## RbTa8B2Te8 (Cm)
r2SCAN results
bulk elastic modulus: 21 GPa

## CsAgHfSe2S (P21/m)
r2SCAN+rVV10 results
bulk elastic modulus: 36 GPa